Calculated properties

| crystal | symmetry | system | experiment | method | remark | result |
|---|---|---|---|---|---|---|
| Ir3Ni7 | C2/m, monoclinic | (1 1 0) slab, 10.4 Å film | - | DFT-HSE06 | - | DOS within ~0.2 eV of EF 0.786 states/eV per atom |
| Ti3MoCo2Si3 | Amm2, orthorhombic | (0 1 0) slab, 5.4 Å film | - | r2SCAN+rVV10 | - | magnetic moment 0.3 Bohr magnetons per atom |
| AuGa | Pnma, orthorhombic | (1 0 0) slab, 6.1 Å film | bulk AuGa (B31, Pnma): band gap 0 eV (a metal, no gap) | PBEsol+D3 | - | theoretical energy gap 0.0 eV |
| V3Mo | - | (100) film, about 9 Å thick ({100} on the underlying cubic axes) | - | DFT-r2SCAN | - | E_vac − EF 3.9 eV |
| Al3GaS4F4 | P3m1, trigonal | - | - | PBEsol+D3(BJ) | doubtful: it includes the strain energy of another functional's geometry | ΔEf -1.8 eV atom⁻¹ |
| Ba2RuInO6 | Fm-3m, cubic | indium-site mercury (Hg_In), 1 in 4 | - | r2SCAN+rVV10 | not the ground state | M_tot per cell 11 μB; maximum site-projected spin moment 1.760 μB |
| tristrontium silicate | P4/ncc, tetragonal | oxygen-site germanium (Ge_O) (4-fold site), 1 in 20 | - | DFT (LDA) | doubtful: it includes the strain energy of another functional's geometry | substitutional energy 8.6 eV |
| ordered RhGa0.25Al0.75 | P4/mmm, tetragonal | rhodium-site ruthenium (Ru_Rh), 1 in 16 | - | HSE03 | - | DOS within ~0.4 eV of EF 0.193 states/eV per atom |
| HfAgZn | P-62m, hexagonal | (10-10) slab, 20.1 Å film | - | BEEF-vdW | - | DOS within ~0.2 eV of EF 0.690 states/eV per atom |
| Rb2NaRhF6 | Fm-3m | (110) surface, 9.0 Å film | - | DFT (LDA) | - | electron affinity 3.7 eV |
| Hf2ZrSn2S10 | Cm, monoclinic | 2D form, 1 layer | - | DFT (LDA) | - | theoretical Eg (direct) 1.089 eV |
| Co4Pd2Ni | R3m, rhombohedral | - | - | DFT-PBEsol | - | DOS within ~0.4 eV of EF 1.166 states/eV per atom; electron spin polarization in an energy window around EF -62.84 %; maximum site-projected spin moment 1.857 μB |
| V11Fe | Immm, orthorhombic | - | - | SevenNet-l3i5 (machine-learned potential) | - | Hill-averaged shear modulus GH 50.46 GPa; E_Hill 137.3 GPa; Poisson's ratio (Voigt–Reuss–Hill average) 0.361; aggregate compressional wave velocity VP 5.998 km s⁻¹; transverse acoustic velocity vT in polycrystalline form 2.801 km s⁻¹; θD from elastic constants 396.7 K |
| ordered Cr3Sn0.75Si0.25 | Fm-3, cubic | - | - | DFT-HSE06 | - | theoretical energy gap 0.0 eV |
| MgIrO4 | P2_1/c, monoclinic | (0 0 1) slab, 7.5 Å film | - | DFT (LDA) | doubtful: it includes the strain energy of another functional's geometry | surface energy σ 1.8 J m⁻² |
| Ti4VMo | Amm2, orthorhombic | - | - | DFT-HSE06 | - | cell volume per atom 16 Å³/atom |
| Ti3VRu8Ni4 | I4/mmm | - | - | DFT-PBEsol | - | aggregate compressional wave velocity VP 6.503 km s⁻¹; transverse acoustic velocity vT in polycrystalline form 3.487 km s⁻¹; θD from elastic constants 495.6 K |
| CaMg2Zn9 | C2/m, monoclinic | (1 0 0) slab, 12.7 Å film | - | PET-MAD-S 1.6 (machine-learned potential) | - | surface energy σ 1.1 J m⁻² |
| TaSn3S8 | P-3m1, trigonal | - | - | DFT (LDA) | - | DOS within ~0.4 eV of EF 0.192 states/eV per atom |
| Ti2Pd2Sn | R-3m, rhombohedral | - | - | r2SCAN+D3(BJ)-ATM | - | cell volume per atom 16 Å³/atom |
| CaZnIn5 | P4/mmm | Hf substituting for Ca, 1 in 4 | - | rev-vdW-DF2 | - | DOS within ~0.4 eV of EF 0.409 states/eV per atom |
| Hf5ZrSn2Ge | Amm2 | - | - | SevenNet-0 (machine-learned potential) | - | Hill-averaged shear modulus GH 22.09 GPa; E_Hill 62.09 GPa; maximum zone-centre vibrational frequency of the computational cell 225.5 cm-1; enthalpy of mixing ΔH_mix from the P-62m end members Hf6Sn2Ge and Zr6Sn2Ge 6.955 meV per atom; Poisson's ratio (Voigt–Reuss–Hill average) 0.406; aggregate compressional wave velocity VP 3.549 km s⁻¹ |
| MnAs2F12 | P-1, triclinic | - | - | DFT-HSE06 | doubtful | harmonic average of the effective mass of holes over crystal directions 6.292 m_0 |
| Ta3Nb4Mn | P4/mmm, tetragonal | (1 1 0) slab, 6.8 Å film | - | HISS | doubtful: it includes the strain energy of another functional's geometry | surface energy σ 1.8 J m⁻² |